DFT results

Formula & System & Method & Remark & Result \\
\hline
CoCp(CO)2 adsorbed on Si(111), with one H on each top Si atom & coverage 0.87 per nm², intact & RPBE-D3//r2SCAN+rVV10 & not checked against measurements & Ead (negative values indicate attraction to the surface) -0.38 eV \\
PH3 adsorbed on the clean m-HfO2(-111) surface & molecularly adsorbed at 0.76 per nm² & rev-vdW-DF2//r2SCAN+rVV10 & not checked against measurements & Ead (negative values indicate attraction to the surface) -0.68 eV \\
CH3CH2CHCH2 adsorbed on Si-terminated PtSi(011) (axes b < a < c) & - & optB88-vdW//rev-vdW-DF2 & the same calculation in rev-vdW-DF2 missed its lab check & adsorption energy, with more negative values meaning stronger binding -1.83 eV; reaction energy of formation from gaseous CH4 and gaseous H2 1.61 eV \\
SiH3(NiPr2) on clean α-Al2O3(0001) & molecularly adsorbed at 0.73 per nm² & r2SCAN+rVV10 & not checked against measurements; at best metastable, as a reacted form is lower in r2SCAN+rVV10 & Ead (negative values indicate attraction to the surface) -1.92 eV \\